Calculated properties

According to DFT (PBE), rhombohedral LuGaAl₂O₆ (R3, No. 146) (remark: doubtful) has a hole mass (harmonic mean over directions) of 3.247 m_e.
At the optB88-vdW level, rhombohedral InAlO₃ (R32, No. 155) (uniaxial strain ε = +0.75% along [0001]) (remark: doubtful) shows a hole mass (harmonic mean over directions) of 1.877 m_e.
According to DFT (PBEsol), trigonal MgZn₃O₄ (P3m1, No. 156) has a hole mass (harmonic mean over directions) of 0.678 m_e.
According to DFT (PBE), orthorhombic Ba₃ZrTi₂O₉ (Amm2, No. 38) ([100] axis strained by -3%, remaining dimensions unchanged) (remark: doubtful) has a hole mass (harmonic mean over directions) of 1.336 m_e and an energy relative to the unstrained cell of 11.39 meV/atom.
According to r2SCAN meta-GGA, Ba3SrTa2O9 (P-3m1) (-0.8% biaxial strain in the (11-20) plane) (remark: doubtful) has a hole mass (harmonic mean over directions) of 1.630 m_e.
At the revPBE level, BaSrPbZrO6 (F-43m) (remark: doubtful) shows a hole mass (harmonic mean over directions) of 1.280 m_e.
At the rev-vdW-DF2 level, Cs2Ca2Cl5Br (Cmmm) (remark: doubtful) shows a hole mass (harmonic mean over directions) of 1.759 m_e.
According to DFT (PBE), monoclinic GaAl₃O₆ (Cm, No. 8) has a hole mass (harmonic mean over directions) of 3.958 m_e.
At the DFT-LDA level, AlB3N4 (Imm2) (at 3 GPa) (remark: doubtful) shows a hole mass (harmonic mean over directions) of 1.148 m_e.
At the DFT (PBEsol) level, orthorhombic CsCuCl₃ (C222₁, No. 20) (biaxially strained by -1% in the (001) plane) shows a hole mass (harmonic mean over directions) of 1.943 m_e, an energy relative to the unstrained cell of 0.859 meV/atom and a mean in-plane stress, positive in tension of -0.400 GPa.
At the PBE+D3(BJ) level, monoclinic In₅Ga₃Te₃Se₅ (Cm, No. 8) (uniaxial strain ε = -2% along [010]) (remark: doubtful: the gap is so narrow that the bands may be inverted) shows a hole mass (harmonic mean over directions) of 0.108 m_e.
According to DFT (PBEsol), trigonal CdZnS₂ (P3m1, No. 156) (biaxially strained by +1.5% in the (0001) plane) has a hole mass (harmonic mean over directions) of 0.365 m_e.
At the DFT (PBE) level, AgCu7O4 (R-3m) shows a hole mass (harmonic mean over directions) of 0.493 m_e.
At the DFT-LDA level, PbZrO3 (Amm2) (-1% biaxial strain in the (001) plane) shows a hole mass (harmonic mean over directions) of 0.529 m_e, an energy relative to the unstrained cell of 2.461 meV/atom and a mean in-plane stress, positive in tension of -2.796 GPa.
According to DFT (PBEsol), rhombohedral InGaO₃ (R32, No. 155) (+1% biaxial strain parallel to (0001), zero out-of-plane strain) (remark: doubtful) has a hole mass (harmonic mean over directions) of 2.056 m_e.
According to PBE+D3+SOC, trigonal Mg₂PI (P3m1, No. 156) (remark: doubtful) has a hole mass (harmonic mean over directions) of 0.456 m_e.
At the r2SCAN meta-GGA level, a two-dimensional (2D) nanosheet of H₄MgCdO₄ (strained +1% along both in-plane axes) (remark: doubtful) shows a hole mass (harmonic mean over directions) of 1.200 m_e.
According to r2SCAN+D3(BJ), monoclinic HfSn₃S₈ (C2/m, No. 12) (biaxially strained by +1.5% in the (100) plane) has a hole mass (harmonic mean over directions) of 0.691 m_e, an energy relative to the unstrained cell of 4.887 meV/atom and a mean in-plane stress, positive in tension of 2.294 GPa.
According to DFT-LDA, moschelite (HgI) has a hole mass (harmonic mean over directions) of 0.357 m_e.
According to MS2, a two-dimensional (2D) nanosheet of CdI₂ has a hole mass (harmonic mean over directions) of 0.791 m_e.
According to revTPSS, tetragonal Sr₂SbNbO₆ (I4/m, No. 87) has a hole mass (harmonic mean over directions) of 0.280 m_e.
According to DFT (PBE), Ti3SiO8 (C2/m) has a hole mass (harmonic mean over directions) of 2.193 m_e.
At the DFT (PBEsol) level, rhombohedral LiBiZr₂O₆ (R3, No. 146) shows a hole mass (harmonic mean over directions) of 2.916 m_e.
At the PBE+D3(BJ) level, trigonal HfSnSe₄ (P-3m1, No. 164) (biaxially strained by +1.6% in the (0001) plane) (remark: doubtful: the gap is so narrow that the bands may be inverted) shows a hole mass (harmonic mean over directions) of 0.461 m_e.
At the DFT (PBE) level, tetragonal BaSrHfSnO₆ (P4/n, No. 85) (remark: doubtful) shows a hole mass (harmonic mean over directions) of 1.879 m_e.
According to DFT (PBEsol), NaLiS2 (P3m1) has a hole mass (harmonic mean over directions) of 1.417 m_e.
At the DFT (PBEsol) level, tetragonal InYAl₂N₄ (P-42m, No. 111) (biaxially strained by +1% in the (110) plane) shows a hole mass (harmonic mean over directions) of 1.391 m_e.
At the TASK level, orthorhombic Sn₂SbS₂Br₃ (Cmc2₁, No. 36) shows a hole mass (harmonic mean over directions) of 1.546 m_e.
At the DFT (PBE) level, cubic KLi₇O₄ (P-43m, No. 215) shows a hole mass (harmonic mean over directions) of 3.403 m_e.
According to DFT (PBEsol), tetragonal AlAsO₄ (I-4, No. 82) (biaxially strained by -0.8% in the (001) plane) (remark: doubtful) has a hole mass (harmonic mean over directions) of 6.223 m_e.
According to DFT (PBE), tetragonal BaTiO3 (P4mm) (on the lattice of PbTiO3) (remark: doubtful: it relaxed to a cell whose proportions differ from the given one's by over 8%) has a hole mass (harmonic mean over directions) of 1.411 m_e.
According to DFT (PBEsol), Sr2ScNbO6 (P4/mmm) (remark: doubtful) has a hole mass (harmonic mean over directions) of 1.399 m_e.